Computed values

- the aqueous cleavage of the Hf-O bond of Hf(OH)3-OSi(OH)3 (a cluster model of a silicate of Hf) by HCl, 3 further explicit waters, etchant at 1 mol/L, its parts already together, a path on which the metal first binds the new group: ωB97M-V/SMD//B3LYP-D4 (remark: this method missed its lab check; includes the metal's uptake of water; the metal may hold too few waters; forms with a further bridge, which can be much lower, were left out) electronic energy of the pre-reaction complex with respect to the separated reactants -161.5 kJ mol⁻¹, electronic energy of the Hf–Cl bond-forming first transition state with respect to the separated reactants -123.6 kJ mol⁻¹, electronic energy of intermediate I1 (bond retained, non-aqua ligand newly attached to the metal) measured from the separated-reactant limit -165.5 kJ mol⁻¹, electronic energy of the second saddle point (2 H transferred) relative to the separated-reactant asymptote -109.2 kJ mol⁻¹, electronic energy of IM2 (uncleaved, with a new non-water group attached to the metal) relative to the sum of the isolated reactant energies -126.4 kJ mol⁻¹, electronic energy of the exit-channel complex relative to the separated-reactant asymptote -134.5 kJ mol⁻¹
- Si-N bond breaking in silicon nitride (modeled by the cluster Si(NH<sub>2</sub>)<sub>2</sub>(OH)-NHSiH<sub>3</sub>) by an aqueous HF/HOAc etchant, 3 further explicit waters, etchant at 1 mol/L, its parts already together, associative path: ωB97M-V/SMD//B3LYP-D4 (remark: this method missed its lab check) electronic energy of the pre-reaction complex with respect to the separated reactants -81.8 kJ mol⁻¹, electronic energy of the Si–F bond-forming first transition state with respect to the separated reactants -68.9 kJ mol⁻¹, electronic energy of the first intermediate (adduct) relative to the separated reactants -128.2 kJ mol⁻¹, electronic energy of TS2 (H transfer) relative to the separated reactants -126.2 kJ mol⁻¹, E<sub>elec</sub> rel. to isolated reactants (2nd intermediate, adduct) -150.3 kJ mol⁻¹, E<sub>el</sub>(TS3, Si–O forming) − E<sub>el</sub>(separated reactants) -113.9 kJ mol⁻¹
- the aqueous cleavage of the Si-H bond of Si(OSiH3)3-H (a cluster model of silicon's native oxide) by H3PO4, 3 further explicit waters, etchant at 1 mol/L, associative path: ωB97M-V/SMD//B3LYP-D4 (remark: this method missed its lab check) electronic energy of the pre-reaction complex with respect to the separated reactants -33.2 kJ mol⁻¹, electronic energy change from the isolated reactants to the first TS (silicon–oxygen bond formation and hydrogen transfer) -3.2 kJ mol⁻¹, relative electronic energy of the adduct intermediate (separated reactants set to zero) -8.8 kJ mol⁻¹, electronic energy of TS2 (Si–H bond cleavage and H transfer) relative to separated reactants 44.0 kJ mol⁻¹, electronic energy of the exit-channel complex relative to the separated-reactant asymptote -111.0 kJ mol⁻¹